Computed values

| Compound | Space group | System | Theory | Remark | Result |
|---|---|---|---|---|---|
| tetragonal Nb2CrN3 | I4/mmm, no. 139 | - | LAK | - | density of states within about 0.2 eV of the Fermi level 0.388 states/eV per atom; spin polarisation near the Fermi level 19.50 %; largest spin moment on one atom 2.887 μB |
| orthorhombic LaTaO4 | - | +3% uniaxial strain along [100] | DFT-r2SCAN | - | energy relative to the unstrained cell 11.77 meV/atom; uniaxial stress, positive in tension 9.236 GPa |
| monoclinic YAgGa | C2/m, no. 12 | - | SevenNet-0 (machine-learned potential) | - | formation energy -0.52 eV/atom |
| Mg2NiAl | P63/mmc | -0.75% uniaxial strain along [1-100] | DFT-HSE06 | - | calculated band gap 0.00 eV |
| monoclinic C6H8Cl2N2Pd | P2/c, no. 13 | - | DFT-PBEsol | doubtful: it includes the strain energy of another functional's geometry | formation energy -0.25 eV/atom |
| Mg3PdGa3Sn2 | P-62m | - | PET-MAD-S 1.6 (machine-learned potential) | - | formation energy -0.24 eV/atom |
| cubic V3W5 | Im-3m, no. 229 | +1.2% uniaxial strain along [111] | DFT-r2SCAN | - | volume 14.9 Å³/atom |
| trigonal Sr2MgH6 | P-3m1, no. 164 | - | DFT (LDA) | doubtful | electron effective mass 0.39 m_e |
| cubic TiAgF6 | Fm-3m, no. 225 | - | PET-MAD-S 1.6 (machine-learned potential) | - | elastic constant C11 7.03 GPa; elastic constant C12 107.7 GPa; elastic constant C44 2.16 GPa |
| orthorhombic LaYMnRh2 | Pmmm, no. 47 | - | PBEsol+DMFT | - | largest lasting moment of a d shell in the paramagnet 3.898 μB; largest instantaneous moment of a d shell 4.002 μB |
| rhombohedral Pb4CdS2Se3 | R3m, no. 160 | - | PET-OMat-S (machine-learned potential) | - | bulk modulus 50 GPa |
| gamma-brass Au9In4 | - | +3% biaxial strain in the (001) plane | DFT-r2SCAN | - | density of states within about 0.4 eV of the Fermi level 0.257 states/eV per atom; energy relative to the unstrained cell 11.13 meV/atom |
| orthorhombic ordered LiTa0.5Nb0.5O3 | Imm2, no. 44 | - | DFT-HSE06 | - | electron effective mass 0.55 m_e |
| CuBaOH | P4/nmm | - | MACE-MPA-0 (machine-learned potential) | - | volume 14.9 Å³/atom |
| TaNbW6 | P4/mmm | - | r²SCAN-L | doubtful: the k-mesh, or the interpolation on it, may be too coarse | density of states within about 0.2 eV of the Fermi level 0.388 states/eV per atom |
| Ga2AlAs3 | I-4m2 | +1.2% biaxial strain in the (001) plane | DFT-r2SCAN | - | lowest optical phonon at the zone centre (negative if imaginary) 79.50 cm⁻¹ |
| orthorhombic Ru3NiAl6 | Amm2, no. 38 | - | DFT-PBEsol | - | lattice constant a 4.316 Å; lattice constant b 4.315 Å; lattice constant c 14.27 Å; density 6.549 g/cm³; mean distance to the nearest neighbour 2.519 Å |
| Ba5Al6 | P-6m2 | - | DFT-HSE06 | - | formation energy -0.25 eV/atom |
| La3Pt3InGaSn | Pm | -4.5% biaxial strain in the (100) plane, other dimensions held | DFT-r2SCAN | - | calculated band gap 0.00 eV |
| tetragonal ordered ScTe0.5Se0.5 | P4/mmm, no. 123 | - | PET-OMAD-S (machine-learned potential) | - | lowest optical phonon at the zone centre (negative if imaginary) 48.41 cm⁻¹ |
| MgB4 | Pnma | -1.2% biaxial strain in the (100) plane | DFT-PBEsol | - | hole mass (harmonic mean over directions) 0.223 m_e; energy relative to the unstrained cell 2.946 meV/atom; mean in-plane stress, positive in tension -4.408 GPa |
| tetragonal URuSb2 | P4/nmm, no. 129 | - | DFT-r2SCAN | - | magnetic moment 0.57 μB/atom |
| monoclinic Pd8Pb2Bi | C2/m, no. 12 | - | DFT-HSE06 | doubtful: it includes the strain energy of another functional's geometry | formation energy -0.42 eV/atom |
| TaRuP | Pnma | - | DFT-PBEsol | - | volume 13.8 Å³/atom |
| Nb5MoRu4 | P4/mmm | - | vdW-DF3-opt2 | - | formation energy -0.20 eV/atom |
| Ca2CdO3 | Immm | - | r²SCAN+D3(BJ) | - | static dielectric constant 14.4 |
| PbH4 | C2/c | - | GW (G₀W₀@r²SCAN) | - | calculated smallest direct gap 6.860 eV |
| Ni2BrCl3 | P-1 | P-1 order with 43% unlike pairs | SevenNet-0 (machine-learned potential) | doubtful: it includes the strain energy of another functional's geometry | formation energy -0.46 eV/atom |
| rhombohedral ZnNiO2 | R3m, no. 160 | spins 90° spiral | WC | - | magnetic moment 0.00 μB/atom |
| cubic Ba2AlNbO6 | Fm-3m, no. 225 | - | DFT-PBEsol | - | lowest optical phonon at the zone centre (negative if imaginary) 134.7 cm⁻¹; mean electronic relative permittivity 4.944; long-wavelength refractive index (mean over directions) 2.224; birefringence (extraordinary less ordinary index) 0.000 |
| tetragonal ordered Ta0.625Nb0.375 | P4/mmm, no. 123 | - | LAK | doubtful: it includes the strain energy of another functional's geometry | formation energy 0.03 eV/atom |
| hexagonal NaFeH3 | P63/mmc, no. 194 | spins up-down-up-down | DFT-HSE06 | - | largest spin moment on one atom 0.000 μB |